- SrPbHf2O6 in #38, Nb_Hf center, 1 in every 6 substituted: HSE06 hybrid DFT lattice constant a 4.134 Å, lattice constant b 8.196 Å, lattice constant c 8.235 Å, mean distance from the doped site to its 6 nearest neighbours 2.062 Å, change in volume per atom -0.424 %